Calculated properties

| Crystal | Symmetry | Theory | B<sub>0</sub> [GPa] |
|---|---|---|---|
| Co<sub>2</sub>AgAl<sub>3</sub> | P4/mmm | r2SCAN | 148 |